We ran r²SCAN on a neutral Ti vacancy in Ti21Ge11 (Amm2) and found that its M_tot(with vacancy) − M_tot(pristine) is 1.42 μB.
When a neutral In vacancy in MgIn10Se16 (P-4m2) is calculated with r²SCAN+rVV10, the M_tot(with vacancy) − M_tot(pristine) is 1 μB.
When the neutral O vacancy (V_O) in NbO(AsO4) (No. 85) is calculated with HSE, the M_tot(with vacancy) − M_tot(pristine) is 0.00 μB.
We ran r²SCAN+U on a neutral V vacancy in HfVO3 (R-3) and found that its M_tot(with vacancy) − M_tot(pristine) is 1 μB.
We ran r²SCAN on a neutral Al vacancy in Hf3AlC2 (R-3m) and found that its M_tot(with vacancy) − M_tot(pristine) is 0.00 μB.
When the neutral O vacancy (V_O) in Ba2ThZrO6 (No. 14) is calculated with HSE, the M_tot(with vacancy) − M_tot(pristine) is 0.00 μB.
We ran r²SCAN on a neutral Pb vacancy in K7LiPb8O12 (P1) and found that its M_tot(with vacancy) − M_tot(pristine) is 0.00 μB.
We ran r²SCAN+rVV10 on the neutral Cd vacancy (V_Cd) in CdZnP4 (No. 76) and found that its M_tot(with vacancy) − M_tot(pristine) is 2 μB.
When the neutral O vacancy (V_O) in Rb2CoTe3O12 (No. 53) is calculated with r²SCAN+U, the M_tot(with vacancy) − M_tot(pristine) is 0.00 μB.
We ran r²SCAN on the neutral As vacancy (V_As) in Ba4CuAsS3 (No. 194) and found that its M_tot(with vacancy) − M_tot(pristine) is 0.00 μB.
When the neutral O vacancy (V_O) in LiLa2FeO6 (No. 148) is calculated with r²SCAN+rVV10, the M_tot(with vacancy) − M_tot(pristine) is 1.52 μB.
We ran r²SCAN+D4 on the neutral Se vacancy (V_Se) in GaHfSe3 (No. 148) and found that its M_tot(with vacancy) − M_tot(pristine) is 0.00 μB.